{"compound": "3C-SiC", "system": "substitutional Ir impurity at the Si site (Ir(Si)), charge state +1, free-carrier scattering neglected, defect concentration 1 × 10²⁰ cm⁻³", "method": "HSE06 (partly with r²SCAN force constants) + T-matrix and Boltzmann transport", "remark": "the same calculation in r2SCAN missed its lab check on dopants that give free carriers; the defect's scattering is probably a little low; from a small supercell, whose images affect the defect strongly", "k_L (T = 300 K, boundary scattering length 20 nm) [W m⁻¹ K⁻¹]": 31.4, "k_L (T = 300 K, boundary scattering length 100 nm) [W m⁻¹ K⁻¹]": 70.0, "k_L (T = 300 K, boundary scattering length 1000 nm) [W m⁻¹ K⁻¹]": 109}